At the HSE06 level, V_O near the HfO2/GaAs(110) interface (2.0 Å inside the amorphous HfO2 layer from interface 1, the top (110) GaAs face, 3 Hf neighbours bonded) (remark: one site in one model; a lower structure may be missing; this method missed its lab check) shows a transition level above valence band of GaAs (+2/+1) of 0.26 eV, a transition level below conduction band of GaAs (+2/+1) of 0.99 eV, a transition level above valence band of amorphous HfO2 (+2/+1) of 3.73 eV and a transition level below conduction band of amorphous HfO2 (+2/+1) of 1.83 eV.
At the HSE06 level, V_O near the Al2O3/GaAs(001) interface (Ga-terminated GaAs) (5.9 Å into the amorphous Al2O3 from interface 2, the lower cation-terminated (001) face of GaAs against Al2O3, at a site bonded to 3 Al) (remark: one site in one model; one charge is only metastable; includes a wider rearrangement of the stack; a lower structure may be missing; this method missed its lab check) shows a transition level above valence band of GaAs (+2/+1) of 2.28 eV, a transition level below conduction band of GaAs (+2/+1) of -1.03 eV, a transition level above valence band of amorphous Al2O3 (+2/+1) of 5.01 eV and a transition level below conduction band of amorphous Al2O3 (+2/+1) of 0.43 eV.